Computed values

Crystal & Symmetry & Method & Result \\
\hline
Cs$_2$CdHfS$_4$ & Fddd & r²SCAN+rVV10 & effective electron mass in the a direction 0.36 m0; m$_e$*[010] 0.42 m0; electron effective mass m$_e$* along the c direction 0.56 m0 \\
FePa$_2$S$_6$ & P2$_1$/c & r2SCAN meta-GGA & effective mass of electrons at an angle of 7° to the crystallographic a axis 4.4 m0; m$_e$*[010] 5.1 m0; electron effective mass at 7° from the normal to the ab plane 17 m0 \\
Y$_2$MnCrO$_6$ & P2$_1$/c & r²SCAN+U & m$_e$*[010] 2.5 m0; effective mass of electrons at an angle of 3° to the crystallographic a axis 3.2 m0; electron effective mass at 3° from the normal to the ab plane 14 m0 \\
Gd$_3$UO$_7$ & P$\bar{1}$ & r²SCAN+U & electron mass 2° off the c-axis 5.8 m0; effective electron mass at 23° to the [1$\bar{1}$0] direction 45 m0 \\
Sr$_2$BiNiO$_6$ & I4/m & r²SCAN+U & m$_n$* parallel to the (001) plane 3.3 m0; electron effective mass m$_e$* along the c direction 0.47 m0 \\
Rb2H7P3O9 & P-1 & r2SCAN meta-GGA & effective mass of electrons at an angle of 15° to the crystallographic b axis 1.5 m0; electron mass 18° off the c-axis 2.3 m0; effective mass of conduction electrons along a direction inclined 20° to the reciprocal lattice vector a* 4.3 m0 \\
K$_2$AuInCl$_6$ & P1 & r²SCAN+rVV10 & effective mass of electrons at an angle of 17° to the crystallographic a axis 0.52 m0; electron effective mass at 17° from the normal to the ab plane 0.70 m0; conduction-band effective mass 18° off the ac-plane normal 0.81 m0 \\
Nd$_4$MnOSe$_6$ & P6$_3$mc & r2SCAN meta-GGA & m$_n$* parallel to the (001) plane 2.8 m0; electron effective mass m$_e$* along the c direction 2.0 m0 \\
CoFeAlO4 & P41 & r²SCAN+U & electron effective mass m$_e$* along the c direction 6.2 m0 \\
Li$_3$Mn$_4$O$_8$ & C2/m & r²SCAN+U & m$_e$*[010] 1.2 m0; electron effective mass at 26° from the normal to the ab plane 3.0 m0; effective electron mass at 6° to the [10$\bar{1}$] direction 13 m0 \\
C15H14FeO4 & Cc & r²SCAN+rVV10 & effective electron mass in the a direction 1.4 m0; m$_e$* (⊥ ab) 36 m0 \\
CsBaErO$_3$ & Cmcm & r2SCAN meta-GGA & m$_e$*[010] 0.33 m0; electron effective mass m$_e$* along the c direction 0.42 m0; effective electron mass in the a direction 0.42 m0 \\